Calculated properties

At the r2SCAN level, O interstitial migration in gold in Fm-3m (at the highest-energy saddle point for 3D diffusion, O coordinated by 6 Au) shows a minimum O-Au distance of 2.16 Å, a shortest distance from O to any Au site of the undistorted host lattice of 1.78 Å and an O jump distance of 1.77 Å.

At the r2SCAN+rVV10 level, the etch step (*O)3SiF + CF4(g) → (*O)2SiF2 + *OCF3 (CF4 breaking the Si-O back bond) on amorphous SiO₂ surface with a coverage of 4.1 OH/nm² (fourfold-coordinated Si, initially 1.56 Å from F and 1.61/1.62/1.63 Å from its O neighbors, 1.63 Å bond dissociates, 1.45 nm² simulation cell) (remark: one patch of a glass that a learned potential made; one site of one small amorphous model; the surface is metastable, as it has a lower form; so low a frequency is only rough) shows a lower bound on the imaginary frequency of the transition state of 104 1/cm.